Computed values

| Compound | Space group | Case | Functional | Remark | Result |
|---|---|---|---|---|---|
| α-quartz SiO2 | P3221 | S on O's site next to interstitial Li, net spin 1 μB at charge 0 and 0 μB at charge -1 | HISS | one charge is never the lowest (negative U); such values missed their lab check | relaxation energy in charge state 0, from the equilibrium geometry of charge state -1 2.47 eV; mean number of phonons emitted (Huang–Rhys factor) on relaxing in charge state 0 from the charge -1 geometry 94; effective vibrational quantum ħΩ at charge 0 along the generalized coordinate Q between charge states 0 and -1 23 meV; relaxation energy in charge state -1, from the equilibrium geometry of charge state 0 1.96 eV; mean number of phonons emitted (Huang–Rhys factor) on relaxing in charge state -1 from the charge 0 geometry 67; effective vibrational quantum ħΩ at charge -1 along the generalized coordinate Q between charge states 0 and -1 25 meV |
| regular Si–O bond near the SiO₂/Si₀.₅Ge₀.₅(001) interface, with the Si₀.₅Ge₀.₅ strained to Si | - | 0.6 Å into the Si0.5Ge0.5 from interface 1, total charge 0, reaction: Si-O + HF → Si-F + H-O | HISS + transition-state theory with a kT/h prefactor | one path at one site in one model; not checked against measurements | base-10 logarithm of the zero-point-corrected forward rate in s⁻¹ at 125 °C 0.1; base-10 logarithm of the zero-point-corrected forward rate in s⁻¹ at 400 °C 5.5; zero-point-corrected log10 of the reverse reaction rate in s⁻¹ at 125 °C 6.9; zero-point-corrected log10 of the reverse reaction rate in s⁻¹ at 400 °C 9.6 |
| rhombohedral YOF | - | substitutional silicon on the fluorine site, dopant-favourable growth limit, (Δμ_Si, Δμ_F) = (-0.03, -5.55) eV with respect to the elements | r2SCAN with HSE06 band edges | the defect may not keep this charge in a larger cell; an unsure finite-size correction; not checked against measurements | E_f(q = -5, EF = E_VBM) 35.44 eV |
| AlInP₂ | P4̄m2 | substitutional germanium on the phosphorus site | DD-RSH-CAM | this method missed its lab check | highest stable defect charge state 1 e; lower end of the stable charge-state range -1 e |